Computed values

Q: What does LDA give for orthorhombic Hf$_2$RuN$_3$ (space group #71)?
A: The average DOS within approximately ±0.2 eV of the Fermi level is 0.248 states/eV per atom.

Q: What does vdW-DF3-opt1 give for triclinic AgBi$_3$Se$_6$ (space group #2)?
A: The average DOS within approximately ±0.2 eV of the Fermi level is 0.367 states/eV per atom.

Task: estimate the rVV10+SOC result for rhombohedral La$_2$GaAl (space group #160).
Answer: average DOS within approximately ±0.2 eV of the Fermi level 0.704 states/eV per atom

Task: estimate the LDA result for tetragonal IrNiCu (space group #107) (external pressure of 5 GPa).
Answer: average DOS within approximately ±0.2 eV of the Fermi level 1.207 states/eV per atom and mean Fermi velocity ⟨v$_F$⟩ 2.802 10⁵ m/s

Task: estimate the HSE12 result for ZrVCu2Ge4 (space group P4mm) (on the lattice of NbVCu2Ge4).
Answer: average DOS within approximately ±0.2 eV of the Fermi level 0.116 states/eV per atom

Task: estimate the r²SCAN result for Cu3Ni (space group Pm-3m).
Answer: average DOS within approximately ±0.2 eV of the Fermi level 0.521 states/eV per atom, mean Fermi velocity ⟨v$_F$⟩ 4.486 10⁵ m/s, G$_{Hill}$ 57.24 GPa, polycrystalline Young's modulus (Hill) 155.1 GPa, elastic stiffness constant C$_{11}$ 214.5 GPa and elastic stiffness constant C$_{12}$ 159.2 GPa

Q: What does SCAN+rVV10 give for CdGeSe2 (space group P4/mmm)?
A: The average DOS within approximately ±0.2 eV of the Fermi level is 0.082 states/eV per atom.

Q: What does r²SCAN give for La4Ga2Al (space group R-3m)?
A: The average DOS within approximately ±0.2 eV of the Fermi level is 1.003 states/eV per atom.